YBa₂SbO₆ (Fm3̄m), lattice fixed to that of Ba₂ScSbO₆ / PET-OMAD-S (machine-learned potential) / lowest zone-centre optic mode frequency (negative when imaginary): -74.55 1/cm
TlSbF6 (R-3m), +3% shear strain between [1-100] and [11-20] / r2SCAN / lowest zone-centre optic mode frequency (negative when imaginary): -46.04 1/cm / one-third of the trace of the high-frequency dielectric tensor: 2.368 / isotropically averaged refractive index n(λ → ∞): 1.539
ordered Cd₀.₆Zn₀.₄Se₀.₄Te₀.₆ (R3m), (0001) in-plane biaxial strain of -0.75% / Stillinger-Weber (force field) / lowest zone-centre optic mode frequency (negative when imaginary): 34.43 1/cm
InCuNiHf (F4̄3m) / HISS+SOC / lowest zone-centre optic mode frequency (negative when imaginary): 133.7 1/cm
ordered Ba₀.₅Sr₀.₅HfO₃ (R3), at a pressure of 10 GPa / PBEsol / lowest zone-centre optic mode frequency (negative when imaginary): 119.5 1/cm / one-third of the trace of the high-frequency dielectric tensor: 4.185 / isotropically averaged refractive index n(λ → ∞): 2.046 / optical birefringence (extraordinary minus ordinary): -0.081
Hg2Zn4SeTe5 (P3m1) / r2SCAN / lowest zone-centre optic mode frequency (negative when imaginary): 16.04 1/cm
ordered Cs₀.₆Li₀.₄Cl (Imm2) / r2SCAN / lowest zone-centre optic mode frequency (negative when imaginary): 36.27 1/cm / one-third of the trace of the high-frequency dielectric tensor: 2.608 / isotropically averaged refractive index n(λ → ∞): 1.615
Pd₃PtSr₂ (R3̄m), (101̄0) in-plane biaxial strain of +0.8% / r2SCAN / lowest zone-centre optic mode frequency (negative when imaginary): 77.42 1/cm